First-principles data

We ran transition-state theory on r2SCAN+rVV10 on the reaction Ge-S + HBr → Ge-Br + H-S of one molecule with one Ge-S bond in glassy GeS2 (attack on Ge bonded to 4 S, cleaving one typical 2.27 Å bond to S that bridges 2 Ge at 82°) (remark: not checked against measurements; a learned potential made the glass; rough, as the saddle's unstable mode wasn't resolved; no tunnelling or back reaction) and found that its common logarithm of the preexponential factor A in s⁻¹ (T = 25 °C, zero-point contribution included) is 11.9, its base-10 logarithm of the unimolecular rate constant in s⁻¹ for reaction of the pre-reactive complex at 400 °C is 4.2, its decadic logarithm of the rate in s⁻¹, normalised per bond, with the dissolved molecules in equilibrium with 1 bar of gas at 400 °C is -0.8, its common logarithm of the preexponential factor A in s⁻¹ (T = 400 °C, zero-point contribution included) is 12.3, its base-10 logarithm of the unimolecular rate constant in s⁻¹ for reaction of the pre-reactive complex at 900 °C is 7.7 and its decadic logarithm of the rate in s⁻¹, normalised per bond, with the dissolved molecules in equilibrium with 1 bar of gas at 900 °C is 1.9.